Compound  Case  Theory  Remark  Segregation energy at the most stable site, relative to a substitutional site in bulk RhAl (negative = favorable segregation) [eV]
substitutional Zn on the Al site at the Σ3 (111)[1-10] symmetric tilt grain boundary of CsCl-type RhAl  solute concentration at the boundary of 1 atom/0.61 nm²  DFT (r2SCAN)  not checked against measurements  -0.12